Calculated properties

crystal & symmetry & system & functional & remark & solution energy referenced to the solute's elemental chemical potential [eV] \\
\hline
MnScSi$_2$ & Pbam & isolated As solute atom & r2SCAN & it replaces Si; with a chemical potential of -0.14 eV for the replaced atom & -0.66 \\